When HI adsorbed on θ-CuAl₂(101) (Al/Cu-terminated) is calculated with optB88-vdW//rev-vdW-DF2 (remark: the same calculation in rev-vdW-DF2 missed its lab check on binding energies; some starts fell apart, so it may be short-lived), the harmonic free energy of adsorption at 10 Pa (200 °C) is 0.69 eV, the harmonic free energy of adsorption at 10 Pa (300 °C) is 0.90 eV and the harmonic free energy of adsorption at 10 Pa (400 °C) is 1.10 eV.